Simulation summary

PET-OMat-S (machine-learned potential) predicts that a neutral B interstitial in MoPd6Zn (space group P4/mmm) (32-atom cell, from the pure elements) has a formation energy E_f of 0.43 eV.

GGA-PBEsol predicts that BiLaO2Se (010) (space group P2_1/m, monoclinic) (6.1 Å slab) has an electron affinity χ of 2.36 eV.

r²SCAN predicts that Cu5Ni2Pt (100) (space group I4/mmm, tetragonal) (3.6 Å slab) has a mean density of states in a window of roughly ±0.2 eV centred on EF of 0.697 states/eV per atom, a spin polarization P close to the Fermi level of -55.64 % and a highest spin moment of any atom of 0.813 μB.

r²SCAN predicts that an Al atom occupying a Si lattice site (Al_Si) in Rh2CaSi2 (space group I4/mmm, tetragonal) (1/10 substitution) has a mean density of states in a window of roughly ±0.4 eV centred on EF of 0.330 states/eV per atom.

PBEsol+D3(BJ) predicts that ordered Ge2.5Si1.5C3 (space group P1, triclinic) has a mean density of states in a window of roughly ±0.4 eV centred on EF of 0.109 states/eV per atom.

GGA-PBEsol predicts that a neutral Pt-on-Mn antisite in Mn2PtNi5 (space group Pbam) (32-atom cell, from the pure elements) has a formation energy E_f of 0.67 eV.

HISS gives Sn2Sr3O7 (space group Cmcm, orthorhombic) a computed largest energy gap near the Fermi level of 5.096 eV and a computed E_LUMO − E_HOMO of 5.096 eV.

GGA-PBEsol predicts that barium chromate (space group Cmcm, orthorhombic) (remark: without LO-TO splitting) has a highest Γ-point phonon frequency of 932 1/cm.